{"formula": "nickel monoaluminide", "sg": "Pm-3m, #221", "case": "under a constant hydrostatic pressure of 8 GPa, in tension along [100], other stresses relaxed, stress and strain counted from the hydrostatic state", "xc": "r²SCAN", "remark": "past the first instability in r2SCAN", "separation of the neighboring nickel atoms pulled apart most under tensile loading to 55% strain [angstrom]": 4.373, "separation of the neighboring nickel atoms pulled apart most under tensile loading to 57.5% strain [angstrom]": 4.444, "separation of the neighboring nickel atoms pulled apart most under tensile loading to 60% strain [angstrom]": 4.514, "separation of the neighboring nickel atoms pulled apart most under tensile loading to 62.5% strain [angstrom]": 4.585, "separation of the neighboring nickel atoms pulled apart most under tensile loading to 65% strain [angstrom]": 4.655, "separation of the neighboring nickel atoms pulled apart most under tensile loading to 67.5% strain [angstrom]": 4.726}
{"formula": "amorphous form of InGaZnO4", "case": "Zn atom (bonded to 5 O; 3.08 Å from the defect) at an O vacancy holding one H (charge +1; as H on metal; the missing O was bonded to 1 In, 1 Ga and 2 Zn; nearest metals Ga at 2.0 Å, Zn at 2.2 Å, Zn at 2.4 Å, In at 3.0 Å and Ga at 3.1 Å)", "xc": "r²SCAN", "remark": "not checked against measurements; a learned potential made the glass; without the cell's charged background, about 0.2 eV higher per unit of positive charge; with the core hole its sign may differ", "Zn 1s BE shift (initial state only) vs. mean Zn BE of the defect-free film [eV]": 0.18, "Zn 1s BE shift (initial state only, same atom, defective minus pristine) [eV]": 0.02}
{"formula": "RuCp2 adsorbed on bare GaN(10-10)", "case": "coverage 1.01 per nm², intact", "xc": "r2SCAN+rVV10", "remark": "partly dissociated, with a bond stretched by over 18%", "surface deformation energy [eV]": 1.36, "adsorbate contribution to the deformation energy [eV]": 3.89, "interaction energy of adsorbate and substrate frozen in their adsorbed geometries [eV]": -6.93, "nonlocal correlation contribution to the adsorption energy (dispersion) [eV]": -0.69}
{"formula": "O-vacancy defect near the interface between Al2O3 and GaN(0001)", "case": "3.6 Å into the amorphous Al2O3 from interface 1, the Ga face, (0001), of GaN against Al2O3, at a site bonded to 3 Al", "xc": "TASK", "remark": "one site in one model; a lower structure may be missing; the same calculation in HSE06 missed its lab check", "E(+2/0) − E_V, with E_V of GaN [eV]": 2.36}
{"formula": "dissociative electron attachment to gas-phase CaI yielding I⁻ and Ca", "xc": "B2GP-PLYP-D3(BJ)//ωB97X-D3(BJ)", "remark": "not checked against measurements", "0 K thermochemical threshold energy [eV]": -0.06}
{"formula": "dissociation of adsorbed CH3C(CH3)O into adsorbed CH3C(CH2)O and H on Mo(110)", "xc": "harmonic transition-state theory on optB88-vdW//rev-vdW-DF2", "remark": "the same calculation in rev-vdW-DF2 missed its lab check on barriers", "log10 of the forward rate coefficient in s⁻¹ at 200 °C": 8.6, "log10 of the forward rate coefficient in s⁻¹ at 300 °C": 9.4, "log10 of the forward rate coefficient in s⁻¹ at 400 °C": 9.9, "log10 k_b (s⁻¹ per site, unit coverages) at 300 °C": 3.7, "reactive sticking coefficient at 300 °C (log10)": 0.0}
{"formula": "monoclinic hafnium dioxide", "case": "diffusion of interstitial He, path: the lowest for long-range travel within one plane, charge 0", "xc": "GGA-PBEsol", "remark": "not checked against measurements", "migration energy barrier [eV]": 1.67, "activation volume for migration (positive when the barrier increases with pressure) [Å3]": 4.6, "strain derivative of the migration barrier for biaxial strain in the (001) plane (tensile positive) [meV/%]": -97, "strain sensitivity of the diffusion (migration) barrier, ∂E_m/∂ε, uniaxial stress along [100], tension positive [meV/%]": -46}
{"formula": "B interstitial at the (112)[1-10] symmetric tilt GB in θ-CuAl2", "case": "one solute atom per 0.83 nm²", "xc": "RPBE", "remark": "not checked against measurements", "most negative segregation energy from an interstitial site in bulk CuAl2 (negative if segregation is favoured) [eV]": 0.04}
{"formula": "monoclinic P21/c HfO2 co-doped with Ga (9.38%) and P (9.38%) on the cation sublattice", "case": "stress-free, one quasi-random Hf26Ga3P3O64 cell", "xc": "GGA-PBEsol", "mean strain-clamped static permittivity, electronic plus ionic": 17.8, "minimum principal static dielectric constant (clamped, constant strain)": 15.4, "middle principal static relative permittivity at fixed strain": 17.1, "maximum principal value of the clamped static dielectric tensor (constant strain)": 21.0}
{"formula": "amorphous In-Ga-Zn oxide (In:Ga:Zn = 2:2:1)", "case": "O atom (bonded to 2 In and 1 Ga; 2.90 Å from the defect) at interstitial H (charge -1; as a hydroxyl; nearest metals In at 2.6 Å, Ga at 2.7 Å, In at 2.8 Å, In at 2.9 Å and In at 2.9 Å)", "xc": "r²SCAN", "remark": "such values missed their lab check; a learned potential made the glass; the structure isn't a minimum in HSE06; metals trap two of the electrons, and in HSE06 such forms are almost never as stable as charge +1; includes a lasting rearrangement of the glass", "electric quadrupole coupling constant C_Q of the O-17 nucleus [MHz]": 4.84, "asymmetry η_Q of the quadrupole coupling tensor": 0.35}
{"formula": "wurtzite-structure AlN with an overall cation-site B fraction of 25% and the dopants placed only in every other basal plane", "case": "stress-free, Al36B12N48 cell, single domain", "xc": "GGA-PBEsol", "remark": "not checked against measurements", "piezoelectric tensor element e33 [C m⁻²]": 1.61, "piezoelectric tensor element e31 [C m⁻²]": -0.44, "piezoelectric tensor element e15 [C m⁻²]": -0.31, "piezoelectric modulus e31,f of a laterally clamped film [C m⁻²]": -0.92}
{"formula": "CH3-functionalized a-SiO2 with 4.1 Si-CH3 sites per nm²", "case": "C atom (bonded to 3 H and O; C-O 1.42 Å; one of 2 alike) of intact adsorbed Hf(OMe)4, coverage 0.69 per nm²", "xc": "r2SCAN ΔSCF on r2SCAN+rVV10 geometries", "remark": "its lab check passed, but had no case like this; one small patch, and a learned potential made the glass", "C 1s binding energy (referenced to the vacuum level of the adsorbate-free surface, calibrated to one measured line) [eV]": 290.76}
{"formula": "monoclinic gallia", "case": "point defect Va_Ga, charge -2, spin 1/2, on the Ga site with 4 O at a mean 1.84 Å, about Cs symmetry, nucleus: Ga with 6 O at 1.92 to 2.05 Å, part of the defect, 3.64 Å from the atom with the most spin", "xc": "HSE", "remark": "the state is in doubt", "⁶⁹Ga quadrupole coupling constant [MHz]": 15.7, "asymmetry of the EFG tensor": 0.68, "Voronoi spin population of the atom [electrons]": 0.000}
{"formula": "a 6-atom Rh cluster on bare θ-TaN(0001), ending in Ta", "case": "lowest form found, unreacted with the surface", "xc": "r2SCAN+rVV10", "remark": "this method missed its lab check; a larger cell may hold a lower, longer shape; the program warned about an electronic state; the slab's magnetism may be an artefact", "cluster binding energy per atom vs. separated adatoms on the surface (positive = bound) [eV]": -0.05, "ΔE for detaching one adatom to infinite separation on the surface [eV]": -0.13, "formation energy per metal atom (reference: bulk metal) [eV]": -0.91, "binding energy per atom relative to free atoms (positive = bound) [eV]": 6.70, "dissociation energy into adsorbed 4-atom and 2-atom clusters [eV]": 0.01, "dissociation energy into adsorbed 3-atom and 3-atom clusters [eV]": -0.07}
{"formula": "*SiHI2 → *SiI2 + *H on t-WSi2(112) (tetragonal phase, Si-terminated)", "xc": "harmonic transition-state theory on rev-vdW-DF2", "remark": "this method missed its lab check on barriers; a pose with a barely broken bond is lower; no saddle, as the path falls straight to the products", "log10 k_b (s⁻¹ per site, unit coverages) at 300 °C": 6.3}
{"formula": "amorphous TiO2", "case": "reaction Ti-O + H2O → Ti-OH + H-O of one molecule with one Ti-O bond, at one 1.77 Å bond picked as typical, with the attacked Ti bonded to 6 O, and the leaving O to 2 Ti at an angle of 155° to the bond", "xc": "r2SCAN on r2SCAN+rVV10 geometries", "remark": "barely checked against measurements; a learned potential made the glass; other bonds change too; probably about 0.2 eV too low, to judge by coupled cluster on molecules; the search is unsure in glasses with a metal; the attacked bond doesn't fully break", "saddle-point energy (isolated molecule + pristine glass taken as zero) [eV]": 1.26}
{"formula": "antipolar orthorhombic (Pbca) Hf0.5Zr0.5O2 with Zn on 3.12% of the cation sites and compensating vacancies on 1.56% of the O sites", "case": "stress-free, one quasi-random Zr16Hf15ZnO63 cell", "xc": "DFT-LDA", "remark": "not checked against measurements", "ΔE vs. Pca2_1 [meV per formula unit]": -11.1}
{"formula": "surface reaction SiHN(CH3)2(a) → N(CH3)2(a) + SiH(a) over Si-terminated PtSi(011) (axes b < a < c)", "xc": "rev-vdW-DF2", "remark": "this method missed its lab check", "forward barrier E_a,fwd, referenced to the adsorbed reactant [eV]": 0.56}
{"formula": "N at the asymmetric 104° grain boundary (2 -3 5)/(-1 0 -1) in MnP-type NiSi", "case": "lowest arrangement found, 3.16 solute atoms per nm²", "xc": "r²SCAN", "remark": "not checked against measurements; the solute changed the boundary's structure; a lower structure may exist; may depend on the cell's size", "total segregation energy divided by the number of solute atoms (from the most stable site in bulk NiSi, negative if bound) [eV]": -2.40}
{"formula": "the reaction CpH* → (Cp)* + H* on Rh(211)", "xc": "harmonic transition-state theory on RPBE//rev-vdW-DF2", "log10 of the forward rate coefficient in s⁻¹ at 200 °C": 6.4, "log10 of the forward rate coefficient in s⁻¹ at 300 °C": 7.5, "log10 of the forward rate coefficient in s⁻¹ at 400 °C": 8.4, "log10 k_b (s⁻¹ per site, unit coverages) at 300 °C": 5.0, "reactive sticking coefficient at 300 °C (log10)": 0.0}
{"formula": "the gas-phase reaction SeCl(NHtBu) → SeCl + NHtBu", "xc": "r2SCAN-D4//PBE0-D3(BJ)", "remark": "not checked against measurements", "BDE at 298 K [kJ mol⁻¹]": 238.6}
{"formula": "Si-alloyed polar Pca2₁ HfO2 with Si on 6.25% of cation sites", "case": "(001) film at -1% biaxial strain, one quasi-random Hf30Si2O64 cell, uniform polarization reversal through the tetragonal structure", "xc": "GGA-PBEsol", "remark": "not checked against measurements; the tetragonal structure is distorted", "activation barrier for ferroelectric switching [meV per formula unit]": 52.0, "ΔE between final and initial polarization states, E_final − E_initial, with dopants kept on their original sites [meV per formula unit]": 13.0, "spontaneous polarisation along c, taken as half the switched charge [μC/cm²]": 47.8}
{"formula": "gas-phase reaction AlMe2(vinyl) → AlHMe2 + C2H2", "xc": "transition-state theory on PBE0-D3(BJ)", "remark": "not checked against measurements; the saddle lies below the separated products", "common logarithm of the unimolecular rate coefficient in the high-pressure limit (s⁻¹), 200 °C": -8.8, "common logarithm of the unimolecular rate coefficient in the high-pressure limit (s⁻¹), 300 °C": -4.9, "common logarithm of the unimolecular rate coefficient in the high-pressure limit (s⁻¹), 400 °C": -2.2}
{"formula": "unsupported 2-cation-layer ZrO2 (110) slab cleaved from the tetragonal P42/nmc phase", "case": "indexed on a 3.6 × 3.6 × 5.2 Å cell, with 2 H2O taken up on each face per 26 Å² cell", "xc": "HSE06 on r2SCAN+rVV10 geometries", "remark": "this method missed its lab check; sensitive to the arrangement of H; the k-mesh can miss a band edge", "IP (bulk VBM, average of both sides) [eV]": 6.75}